First-principles data

formula  case  functional  Zr 4d weight in the excess-electron MO of the relaxed anion [%]  Cl 3p weight in the excess-electron MO of the relaxed anion [%]  Zr 5s weight in the excess-electron MO of the relaxed anion [%]  fraction of the relaxed anion's excess-electron orbital outside the occupied free-atom shells [%]  root-mean-square (RMS) radius of the orbital occupied by the extra electron in the geometry-optimized anion [Å]
gaseous ZrCl3(dmae)  name: trichloro(2-dimethylaminoethoxo)zirconium  ωB97M-V//ωB97X-D3(BJ)  73  11  6  9  1.7